Calculations on triclinic CsRbSb2STe3 (space group P1) with LDA (remark: doubtful: it includes the strain energy of another functional's geometry) yield an E$_{mix}$ (ref. Rb$_2$Sb$_2$STe$_3$ and Cs$_2$Sb$_2$STe$_3$, both P1) of -1.301 meV/atom.